| crystal | space group | system | method | remark | result |
|---|---|---|---|---|---|
| rutile titanium dioxide | #136 | substitutional boron on the titanium site | DD-RSH-CAM | this method missed its lab check | maximum stable charge state 3 e; lowest stable net charge -1 e |
| zinc-blende InSb | F-43m | Si on In's site | HSE06 | this method missed its lab check | maximum stable charge state 1 e; lowest stable net charge 0.00 e |
| gallium phosphide (GaP) | - | tungsten at an interstitial site | r2SCAN with HSE06 band edges | a lower state may be missing | maximum stable charge state 2 e; lowest stable net charge 0.00 e |
| alpha-aluminum fluoride | #167 | substitutional ruthenium on the aluminum site | r2SCAN with HSE06 band edges | a further charge may be stable | maximum stable charge state 2 e; lowest stable net charge -1 e |
| cubic diamond (carbon) | - | chlorine substitutional | DD-RSH-CAM | a charge may not be stable | maximum stable charge state 3 e; lowest stable net charge -2 e |
| zinc-blende CdS | F-43m | Al on Cd's site | r2SCAN with HSE06 band edges | a further charge may be stable; this method missed its lab check | maximum stable charge state 1 e; lowest stable net charge 0.00 e |
| Re_Mo in freestanding 1L MoS2 (2H phase, biaxial strain ε = +4%) | - | - | dielectric-dependent range-separated hybrid r2SCAN | - | highest stable charge state 1 e; lower end of the range of stable charges 0.00 e |
| aluminum nitride (AlN) | - | molybdenum at an interstitial site | DD-RSH-CAM | a lower state may be missing; a further charge may be stable; the guest may have taken a host atom's site; this method missed its lab check | maximum stable charge state 5 e |
| α-germanium selenide | #62 | substitutional indium on the germanium site | r2SCAN+rVV10 with HSE06 band edges | a further charge may be stable; this method missed its lab check | maximum stable charge state 0.00 e; lowest stable net charge -1 e |
| tetragonal PbTiO3 | P4mm | Co on Ti's site | HSE06 | a further charge may be stable; this method missed its lab check | maximum stable charge state 0.00 e; lowest stable net charge -2 e |
| CuAu-ordered Ga0.5Al0.5As | - | substitutional hafnium on the gallium site, chemically ordered alloy | HSE06 | this method missed its lab check | maximum stable charge state 1 e; lowest stable net charge 0.00 e |
| B-Ta2O5 | C2/c | La on Ta's site | HSE06 | the carriers may be the host's own; a charge may not be stable; a further charge may be stable | maximum stable charge state 4 e |
| boron nitride (BN) | #216 | tantalum at an interstitial site | DD-RSH-CAM | a lower state may be missing; the guest may have taken a host atom's site; a further charge may be stable; this method missed its lab check | maximum stable charge state 5 e |
| zinc-blende Ge0.5Si0.5 | - | substitutional rhenium on the germanium site | HSE06 | - | maximum stable charge state 0.00 e; lowest stable net charge -1 e |
| magnesium oxide (MgO) | - | cobalt at an interstitial site | HSE06 | a lower state may be missing; this method missed its lab check | maximum stable charge state 3 e |
| YAl3N4 | #8 | substitutional magnesium on the yttrium site, chemically ordered alloy | HSE06 | not checked against measurements | maximum stable charge state 1 e; lowest stable net charge -1 e |
| wurtzite ZnO | P63mc | interstitial As | DD-RSH-CAM | a lower state may be missing; a further charge may be stable; this method missed its lab check | maximum stable charge state 3 e; lowest stable net charge 0.00 e |
| GeSi3 | P-4m2 | K on Ge's site, an ordered alloy | HSE06 | this method missed its lab check | maximum stable charge state 1 e; lowest stable net charge -1 e |
| Si2ON2 | Cmc21 | As on O's site | HSE06 | not checked against measurements | maximum stable charge state 3 e; lowest stable net charge -1 e |
| 2H-molybdenum ditelluride | - | substitutional niobium on the molybdenum site | r2SCAN+rVV10 with HSE06 band edges | this method missed its lab check | maximum stable charge state 0.00 e; lowest stable net charge -1 e |
| AlSb | F-43m | Ru on Al's site | r2SCAN+rVV10 with HSE06 band edges | - | maximum stable charge state 1 e; lowest stable net charge -2 e |
| 4H-silicon carbide | - | substitutional molybdenum on the carbon site, substitutional site 2b, coordination number 4 with Si ligands, mean bond length at the site 1.88 Å | r2SCAN with HSE06 band edges | - | maximum stable charge state 3 e; lowest stable net charge -1 e |
| β-gallium oxide | #12 | lithium at an interstitial site | DD-RSH-CAM | a lower state may be missing; this method missed its lab check | maximum stable charge state 1 e; lowest stable net charge 0.00 e |
| polar orthorhombic zirconia | - | copper at an interstitial site | HSE06 | a lower state may be missing; the carriers may be the host's own; a further charge may be stable; this method missed its lab check | maximum stable charge state 3 e; lowest stable net charge -1 e |
| α-alumina | #167 | substitutional rhenium on the aluminum site | DD-RSH-CAM | the carriers may be the host's own; a charge may not be stable | maximum stable charge state 4 e |
| indium nitride (InN) | - | magnesium at an interstitial site | DD-RSH-CAM | a further charge may be stable; a lower state may be missing; this method missed its lab check | maximum stable charge state 2 e; lowest stable net charge 0.00 e |
| alpha-germanium telluride | - | substitutional tin on the tellurium site | DD-RSH-CAM | this method missed its lab check | maximum stable charge state 0.00 e; lowest stable net charge -2 e |
| beta-silicon nitride | - | substitutional antimony on the silicon site | r2SCAN with HSE06 band edges | this method missed its lab check | maximum stable charge state 1 e; lowest stable net charge -3 e |
| alpha-arsenic triselenide | - | substitutional germanium on the arsenic site, Wyckoff position 4e, coordinated by 3 Se at 2.42 Å on average | DD-RSH-CAM | a further charge may be stable; this method missed its lab check | maximum stable charge state 1 e; lowest stable net charge -1 e |
| tungsten trioxide (WO3) | #14 | titanium at an interstitial site | r2SCAN with HSE06 band edges | a lower state may be missing; a further charge may be stable | maximum stable charge state 4 e; lowest stable net charge 0.00 e |
| zinc orthostannate (Zn2SnO4) | #91 | substitutional antimony on the zinc site, Wyckoff position 4c, coordinated by 4 O at an average distance of 1.99 Å | HSE06 | a further charge may be stable | maximum stable charge state 3 e; lowest stable net charge 0.00 e |
| silicon (Si) | - | gallium substitutional | r2SCAN with HSE06 band edges | this method missed its lab check | maximum stable charge state 0.00 e; lowest stable net charge -1 e |